[r²SCAN with semicore states] amorphous form of InGaZnO4, In atom (bonded to 5 O at 2.10 to 2.18 Å), melt-quench model no. 4, without defects (remark: such values missed their lab check, which had only other elements; a learned potential made the glass): ¹¹⁵In quadrupolar coupling constant C_Q = 118 MHz